[DFT-PBEsol] NiSi2 [Fm-3m], (110) surface, 3.8 Å film: density of states within about 0.2 eV of the Fermi level = 0.326 states/eV per atom
[DFT-PBEsol] PdNiGeSi (110) surface [Pmm2, #25], 4.7 Å thick layer: density of states within about 0.2 eV of the Fermi level = 0.337 states/eV per atom
[DFT (LDA)] TiSnSe4 [P2/m]: density of states within about 0.2 eV of the Fermi level = 0.312 states/eV per atom, shear modulus (Hill average) = 18.54 GPa, Young's modulus (Hill average) = 48.39 GPa
[DFT-r2SCAN] Mn₂FeNi (110) surface [P4/mmm, #123], 8.0 Å thick layer: density of states within about 0.2 eV of the Fermi level = 0.694 states/eV per atom, spin polarisation near the Fermi level = -37.07 %, largest spin moment on one atom = 3.797 μB